Computed values

1. Nb$_{5}$N$_{6}$ in P6$_{3}$/mcm: r2SCAN phonon-limited resistivity at 300 K along the best direction 142.91 μΩ cm